Simulation summary

Q: What does HSE06 on r2SCAN+rVV10 geometries give for a vacuum-separated ZrO2 (101) slab containing 8 cation planes and constructed from the non-centrosymmetric orthorhombic structure (space group Pca2_1) (c as the polar axis, unpassivated) (remark: not checked against measurements; it may have no barrier to the lower form; only metastable; the k-mesh can miss a band edge)?
A: The ionisation potential at the positive polar surface is 5.50 eV, the ionization energy (IE) at the face with negative polarization charge is 7.33 eV, the electron affinity χ of the positively poled surface is 1.89 eV, the EA of the negatively polarized surface is 3.73 eV and the calculated band-gap energy (counting any surface states) is 3.60 eV.

Task: estimate the one-shot HSE06 on r2SCAN+rVV10 orbitals and geometries result for a free-standing (100) film of 6 cation layers cut from antipolar orthorhombic (Pbca) Hf0.5Zr0.5O2 (indexed on a 10.0 × 5.2 × 5.1 Å cell, Hf and Zr in alternate planes, at +3% biaxial strain, bare) (remark: this method missed its lab check; the k-mesh can miss a band edge).
Answer: ionisation energy from the bulk band edge (mean of both faces) 8.70 eV

Q: What does HSE06 on r2SCAN+rVV10 geometries give for a vacuum-separated HfO2 (001) slab containing 6 cation planes and constructed from the non-centrosymmetric orthorhombic structure (space group Pca2_1) (polar axis [001], coverage of 2 H2O per 26 Å² on each face, with 1 H⁺ per 26 Å² shifted from the positive face to the negative face) (remark: this method missed its lab check; sensitive to the arrangement of H; the k-mesh can miss a band edge)?
A: The IP (bulk VBM, P⁺ surface) is 6.88 eV and the ionisation energy from the bulk band edge (polarisation's negative face) is 6.00 eV.

Task: estimate the r2SCAN+rVV10 result for a freestanding rutile-type SnO2 (P42/mnm) nanosheet with (101) faces and a thickness of 6 cation layers (2 Cl in place of one O, substitution density 1 per 27 Å² on each surface) (remark: not checked against measurements; the k-mesh can miss a band edge).
Answer: ionization energy averaged over both surfaces 7.63 eV, electron affinity averaged over both surfaces 6.44 eV and calculated band-gap energy (counting any surface states) 1.18 eV

Q: What does one-shot HSE06 on r2SCAN+rVV10 orbitals and geometries give for a vacuum-separated ZrO2 (001) slab containing 6 cation planes and constructed from the non-centrosymmetric orthorhombic structure (space group Pca2_1) (polar axis along c, 1×2 supercell (53 Å²) with 2 OH⁻ adsorbed on the positive surface and 2 H⁺ on the negative, 1 Si substituting for Zr in the negative surface's outermost cation layer) (remark: not checked against measurements; sensitive to the arrangement of H; the k-mesh can miss a band edge)?
A: The ionisation potential at the positive polar surface is 7.53 eV, the ionization energy (IE) at the face with negative polarization charge is 7.58 eV, the electron affinity χ of the positively poled surface is 2.22 eV, the EA of the negatively polarized surface is 2.27 eV and the calculated band-gap energy (counting any surface states) is 5.31 eV.

Task: estimate the one-shot HSE06 on r2SCAN+rVV10 orbitals and geometries result for a free-standing (0001) film of 4 cation layers cut from layered hexagonal (P63/mmc) ZnO (indexed on a 3.4 × 3.4 × 4.4 Å cell, bare) (remark: not checked against measurements; the k-mesh can miss a band edge).
Answer: ionization energy averaged over both surfaces 6.82 eV, electron affinity averaged over both surfaces 3.78 eV and calculated band-gap energy (counting any surface states) 3.05 eV

Q: What does r2SCAN+rVV10 give for an unsupported (001) nanosheet of 6 cation layers taken from the θ polymorph of Al2O3 (C2/m) (indexed on a 11.8 × 2.9 × 5.6 Å cell, 2×1 cell, with 1 × (3 O replaced by 2 N) on each face per 34 Å² cell) (remark: not checked against measurements; the k-mesh can miss a band edge)?
A: The ionization energy averaged over both surfaces is 7.19 eV, the electron affinity averaged over both surfaces is 3.52 eV and the calculated band-gap energy (counting any surface states) is 3.67 eV.

Task: estimate the one-shot HSE06 on r2SCAN+rVV10 orbitals and geometries result for a freestanding anatase-phase (I41/amd) TiO2 nanosheet with (101) faces and 4 cation layers (2×1 supercell, 1 NH3 adsorbed on each surface per 39 Å² cell) (remark: not checked against measurements; sensitive to the arrangement of H; the k-mesh can miss a band edge).
Answer: ionization potential (IP) at the face with the higher vacuum level 6.46 eV and ionization energy (IE) on the side with the lower vacuum energy 6.43 eV

Q: What does HSE06 on r2SCAN+rVV10 geometries give for the 4-cation-layer free-standing (0001) slab of hexagonal wurtzite AlN (P63mc) (3 each of F⁻ and H⁺ adsorbed on the positive and negative surfaces, respectively, per 2×2 cell of 33 Å²) (remark: this method missed its lab check; sensitive to the arrangement of H; the k-mesh can miss a band edge)?
A: The IP (bulk VBM, P⁺ surface) is 10.00 eV and the ionisation energy from the bulk band edge (polarisation's negative face) is 4.97 eV.

Task: estimate the one-shot HSE06 on r2SCAN+rVV10 orbitals and geometries result for an isolated slab of 12 cation layers cleaved from bulk Fm-3m fluorite CeO2 parallel to (110) (before adsorption) (remark: this method missed its lab check; the k-mesh can miss a band edge).
Answer: ionisation energy from the bulk band edge (mean of both faces) 6.03 eV

Task: estimate the r2SCAN+rVV10 result for a free-standing (001) film of 6 cation layers cut from β (C2/m) Ga2O3 (indexed on a 12.2 × 3.0 × 5.8 Å cell, 2×1 cell, with 2 H2O taken up on each face per 37 Å² cell) (remark: the same calculation in HSE06 missed its lab check; sensitive to the arrangement of H; the k-mesh can miss a band edge).
Answer: ionisation energy from the bulk band edge (mean of both faces) 7.02 eV